PBEsol run on Li3CrO3H3 (space group R3, No. 146) finished: enthalpy of formation = -1.16 eV per atom
PBEsol run on AlCrRh4Ga2 (space group P4/mmm, No. 123) finished: enthalpy of formation = -0.64 eV per atom
PET-OMat-S (machine-learned potential) run on MoMn3B4 (space group Pm, No. 6) finished: enthalpy of formation = -0.48 eV per atom
PBEsol run on Zr3Ru (space group Pm-3n, No. 223) finished: enthalpy of formation = -0.15 eV per atom
TM run on ScTiPbN (space group P-6m2, No. 187) (remark: doubtful: it includes the strain energy of another functional's geometry) finished: enthalpy of formation = -1.11 eV per atom
PET-OMat-S (machine-learned potential) run on NiAu4Cu3 (space group Pmmm, No. 47) finished: enthalpy of formation = -0.03 eV per atom
HSE06 run on AgCuPdSn (space group Pmmm) (remark: doubtful: it includes the strain energy of another functional's geometry) finished: enthalpy of formation = -0.25 eV per atom
HSE06 run on NaCu2VTe4 (space group P-42m, No. 111) finished: enthalpy of formation = -0.46 eV per atom
r²SCAN+SOC run on Sr4Ag3Ga (space group Pmm2, No. 25) finished: enthalpy of formation = -0.32 eV per atom
MACE-MPA-0 (machine-learned potential) run on Hf3Ti5C4S2O2 (space group Pm) finished: enthalpy of formation = -1.51 eV per atom
r2SCAN run on Ir8Ag (space group I4/mmm) finished: enthalpy of formation = 0.40 eV per atom
vdW-DF2 run on Mg3La3Pt2Pd (space group P-62m, No. 189) (remark: doubtful: it includes the strain energy of another functional's geometry) finished: enthalpy of formation = -0.93 eV per atom
OFR2 run on Au2Cu4Sn3 (space group C2/m) (remark: doubtful: it includes the strain energy of another functional's geometry) finished: enthalpy of formation = 0.00 eV per atom
WC run on Ti3WCu2 (space group P4/mmm) finished: enthalpy of formation = -0.07 eV per atom
OFR2 run on HfSn4Se7Te3 (space group P3m1, No. 156) (remark: doubtful: it includes the strain energy of another functional's geometry) finished: enthalpy of formation = -0.50 eV per atom
LDA run on NbMoSe5 (space group P2_1/m, No. 11) (remark: doubtful: it includes the strain energy of another functional's geometry) finished: enthalpy of formation = -0.64 eV per atom
MS0 run on GaAlPSb (space group P2/m) finished: enthalpy of formation = -0.10 eV per atom
optPBE-vdW run on La3Ni2Ge2 (space group Immm, No. 71) finished: enthalpy of formation = -0.68 eV per atom
rev-vdW-DF2 run on Ni6SiC2F6 (space group P-31m) finished: enthalpy of formation = -0.78 eV per atom
r2SCAN run on Ag2Ir5 (space group I4/mmm, No. 139) finished: enthalpy of formation = 0.13 eV per atom
AM05 run on NiVO4 (space group C2/m, No. 12) (remark: doubtful: it includes the strain energy of another functional's geometry) finished: enthalpy of formation = -1.66 eV per atom
MACE-MPA-0 (machine-learned potential) run on Cd2In2O5 (space group R3m, No. 160) finished: enthalpy of formation = -1.43 eV per atom
r2SCAN run on CrCo2Ir2ZnGa2 (space group P4mm, No. 99) finished: enthalpy of formation = -0.24 eV per atom
MS0 run on CaPdGe (space group P2_1/c, No. 14) (remark: doubtful: it includes the strain energy of another functional's geometry) finished: enthalpy of formation = -0.82 eV per atom